{"compound": "CsYbS₂", "space_group": "R3̄m", "system": "(112̄0) facet, 5.9 Å thick layer", "method": "DFT (PBEsol)", "remark": "4f levels left out", "ionisation energy [eV]": 3.88}
{"compound": "Pt₂CuIn₄", "space_group": "R3̄m", "system": "(112̄0) facet, 6.4 Å thick layer", "method": "DFT-LDA", "remark": "doubtful: it includes the strain energy of another functional's geometry", "specific surface energy [J/m^2]": 1.19}
{"compound": "LaCr4Al8", "space_group": "C2/m", "system": "Cd substituting for Al (14-fold site), 1 in 16", "method": "mBEEF", "remark": "doubtful: it includes the strain energy of another functional's geometry", "substitutional energy [eV]": 0.96}
{"compound": "KLa₂MnO₅", "space_group": "Immm", "method": "r²SCAN+rVV10", "cell volume per atom [Å^3/atom]": 15.2}
{"compound": "GaAl₃N₂P₂", "space_group": "P3m1", "method": "HSE06 hybrid DFT", "remark": "doubtful: it includes the strain energy of another functional's geometry", "formation energy from the elements [eV per atom]": -0.57}
{"compound": "Sc₆CuTeSe", "space_group": "P6̄", "method": "HSE06 hybrid DFT", "cell volume per atom [Å^3/atom]": 21.0}
{"compound": "Ag₉In₅", "space_group": "P3m1", "system": "point defect Al_In (site 2 of 5), doped with 6.67% aluminum", "method": "OFR2", "density of states within about 0.4 eV of the Fermi energy [states/eV per atom]": 0.331}
{"compound": "Nb2B3", "space_group": "Cmcm", "system": "(001) surface, 7.8 Å film", "method": "r2SCAN meta-GGA", "mean nearest-neighbor separation [Å]": 2.018, "film thickness (nucleus to nucleus) [Å]": 6.191, "smallest interatomic separation [Å]": 1.758}
{"compound": "Bi₃SbS₆", "space_group": "Cmc2₁", "method": "r2SCAN meta-GGA", "remark": "doubtful", "effective mass of electrons [m_0]": 0.58}
{"compound": "SnGe₄S₂Te₃", "space_group": "Cm", "system": "point defect V_Te× (site 3 of 3), 30-atom supercell", "method": "r2SCAN meta-GGA", "calculated width of the largest electronic gap close to EF [eV]": 0.353, "calculated gap between the highest occupied and lowest unoccupied levels [eV]": 0.353}
{"compound": "Rb2OsF6", "space_group": "P-3m1", "method": "r2SCAN meta-GGA", "remark": "doubtful: the run may have ended in a false, metastable or unconverged electronic or spin state", "density of states within about 0.4 eV of the Fermi energy [states/eV per atom]": 0.335, "spin polarization P close to the Fermi level [%]": -100}
{"compound": "LaScNi2Si2", "space_group": "P-3m1", "method": "PET-OMat-S (machine-learned potential)", "elastic constant C44 [GPa]": 47.49, "Poisson's ratio νH in the Hill approximation": 0.276, "polycrystalline longitudinal sound velocity [km s⁻¹]": 5.668, "polycrystalline transverse sound velocity [km s⁻¹]": 3.151, "θD from elastic constants [K]": 401.4}
{"compound": "Mn₂CoGa", "space_group": "F4̄3m", "method": "r²SCAN+rVV10", "density of states within about 0.4 eV of the Fermi energy [states/eV per atom]": 0.390, "spin polarization P close to the Fermi level [%]": 12.59, "largest on-site spin moment [μB]": 3.665}
{"compound": "alpha-SnS", "space_group": "Pnma", "system": "Ir substituting for Sn, 1 in 16", "method": "DFT (PBEsol)", "substitutional energy [eV]": 2.27}
{"compound": "NaSrAs", "space_group": "F-43m", "system": "neutral Li interstitial, 24-atom cell", "method": "BEEF-vdW", "calculated width of the largest electronic gap close to EF [eV]": 1.021, "calculated gap between the highest occupied and lowest unoccupied levels [eV]": 0.000}
{"compound": "Pt2Si", "space_group": "P31m", "system": "Cr substituting for Pt (4-fold site), 1 in 18", "method": "DFT (PBEsol)", "density of states within about 0.4 eV of the Fermi energy [states/eV per atom]": 0.270, "spin polarization P close to the Fermi level [%]": 2.71, "M_tot per cell [μB]": 3.863, "largest on-site spin moment [μB]": 2.828}